Computed values

Crystal	Space group	Method	Energy of mixing from InGa5N6 and InAl5N6 in the Pm structure [meV/atom]
InAl3Ga2N6	Pm	PET-MAD-S 1.6 (machine-learned potential)	-5.114